Simulation summary

r2SCAN-D4//PBE0-D3(BJ) run on gas-phase reaction [Ge(NEt2)2]2 → 2 Ge(NEt2)2 (remark: not checked against measurements) finished: ΔH_diss(298 K) = 63.4 kJ mol⁻¹
optB88-vdW//PBE0-D3(BJ) run on gas-phase reaction Al2(C2H5)6 → 2 Al(C2H5)3 (remark: not checked against measurements) finished: dissociation enthalpy ΔH_diss at 298 K = 85.5 kJ mol⁻¹
optB88-vdW//PBE0-D3(BJ) run on gas-phase reaction Mo2O2Cl8 → 2 MoOCl4 (remark: not checked against measurements) finished: dissociation enthalpy ΔH_diss at 298 K = 35.3 kJ mol⁻¹
ωB97M(2)//PBE0-D3(BJ) run on gas-phase reaction [Sc(SiMe3)3]2 → 2 Sc(SiMe3)3 (remark: not checked against measurements) finished: ΔH_diss(298 K) = 379.8 kJ mol⁻¹
ωB97M(2)//PBE0-D3(BJ) run on the gas-phase reaction [GaH2(NEt2)]2 → 2 GaH2(NEt2) (remark: not checked against measurements) finished: ΔH_diss(298 K) = 197.6 kJ mol⁻¹
PBE0-D3(BJ) run on gas-phase reaction [Hf(OH)4]2 → 2 Hf(OH)4 (remark: not checked against measurements) finished: ΔH_diss(298 K) = 136.1 kJ mol⁻¹, reaction entropy at 298 K and 1 bar = 232 J/(mol K)
CCSD(T)//PBE0-D3(BJ) run on the gas-phase reaction [Sc(vinyl)3]2 → 2 Sc(vinyl)3 (remark: not checked against measurements) finished: ΔH_diss(298 K) = 184.3 kJ mol⁻¹
PBE0-D3(BJ) run on the gas-phase reaction [HfPh4]2 → 2 HfPh4 (remark: not checked against measurements) finished: ΔH_diss(298 K) = 80.5 kJ mol⁻¹, reaction entropy at 298 K and 1 bar = 269 J/(mol K)
ωB97M(2)//PBE0-D3(BJ) run on the gas-phase reaction [CdBr2]2 → 2 CdBr2 (remark: not checked against measurements) finished: ΔH_diss(298 K) = 89.8 kJ mol⁻¹
r2SCAN-D4//PBE0-D3(BJ) run on gas-phase reaction [GaEt]2 → 2 GaEt finished: ΔH_diss(298 K) = 68.1 kJ mol⁻¹
CCSD(T)//PBE0-D3(BJ) run on gas-phase reaction [ScBr3]2 → 2 ScBr3 (remark: not checked against measurements) finished: ΔH_diss(298 K) = 209.0 kJ mol⁻¹
optB88-vdW//PBE0-D3(BJ) run on gas-phase reaction Al2(CH3)6 → 2 Al(CH3)3 (remark: not checked against measurements) finished: dissociation enthalpy ΔH_diss at 298 K = 79.2 kJ mol⁻¹
PBE0-D3(BJ) run on gas-phase reaction [Cd(NMe2)2]2 → 2 Cd(NMe2)2 (remark: not checked against measurements) finished: ΔH_diss(298 K) = 126.8 kJ mol⁻¹, reaction entropy at 298 K and 1 bar = 190 J/(mol K)
ωB97M-V//PBE0-D3(BJ) run on gas-phase reaction [AlEtCl2]2 → 2 AlEtCl2 finished: ΔH_diss(298 K) = 133.4 kJ mol⁻¹, Gibbs free energy of reaction at 298 K and 1 bar = 73 kJ mol⁻¹, Gibbs free energy of reaction at 500 K and 1 bar = 31 kJ mol⁻¹, Gibbs free energy of reaction at 700 K and 1 bar = -11 kJ mol⁻¹
PBE0-D3(BJ) run on gas-phase reaction [InHMe2]2 → 2 InHMe2 (remark: not checked against measurements) finished: ΔH_diss(298 K) = 99.4 kJ mol⁻¹, reaction entropy at 298 K and 1 bar = 184 J/(mol K)
ωB97M-V//PBE0-D3(BJ) run on the gas-phase reaction [ZnMe(OAc)]2 → 2 ZnMe(OAc) (remark: not checked against measurements) finished: ΔH_diss(298 K) = 86.7 kJ mol⁻¹, Gibbs free energy of reaction at 298 K and 1 bar = 35 kJ mol⁻¹, Gibbs free energy of reaction at 500 K and 1 bar = -3 kJ mol⁻¹, Gibbs free energy of reaction at 700 K and 1 bar = -40 kJ mol⁻¹
r2SCAN-D4//PBE0-D3(BJ) run on gas-phase reaction [Ga(NH2)]2 → 2 Ga(NH2) (remark: not checked against measurements) finished: ΔH_diss(298 K) = 91.6 kJ mol⁻¹
ωB97M-V//PBE0-D3(BJ) run on gas-phase reaction [In(SiH3)3]2 → 2 In(SiH3)3 (remark: not checked against measurements) finished: ΔH_diss(298 K) = 70.0 kJ mol⁻¹, Gibbs free energy of reaction at 298 K and 1 bar = 14 kJ mol⁻¹, Gibbs free energy of reaction at 500 K and 1 bar = -24 kJ mol⁻¹, Gibbs free energy of reaction at 700 K and 1 bar = -62 kJ mol⁻¹
CCSD(T)//PBE0-D3(BJ) run on gas-phase reaction [TaH5]2 → 2 TaH5 (remark: not checked against measurements) finished: ΔH_diss(298 K) = 308.1 kJ mol⁻¹
ωB97M(2)//PBE0-D3(BJ) run on gas-phase reaction [Ca(Me-amd)2]2 → 2 Ca(Me-amd)2, Me-amd: N,N'-dimethylacetamidinato (remark: not checked against measurements) finished: ΔH_diss(298 K) = 181.8 kJ mol⁻¹
PBE0-D3(BJ) run on gas-phase reaction [La(NHMe)3]2 → 2 La(NHMe)3 (remark: not checked against measurements) finished: ΔH_diss(298 K) = 194.4 kJ mol⁻¹, reaction entropy at 298 K and 1 bar = 154 J/(mol K)
r2SCAN-D4//PBE0-D3(BJ) run on gas-phase reaction [InCl2(NEt2)]2 → 2 InCl2(NEt2) (remark: not checked against measurements) finished: ΔH_diss(298 K) = 247.9 kJ mol⁻¹
r2SCAN-D4//PBE0-D3(BJ) run on gas-phase reaction [In(NHtBu)3]2 → 2 In(NHtBu)3 (remark: not checked against measurements) finished: ΔH_diss(298 K) = 205.5 kJ mol⁻¹
ωB97M(2)//PBE0-D3(BJ) run on the gas-phase reaction [ZnH(NH2)]2 → 2 ZnH(NH2) (remark: not checked against measurements) finished: ΔH_diss(298 K) = 135.7 kJ mol⁻¹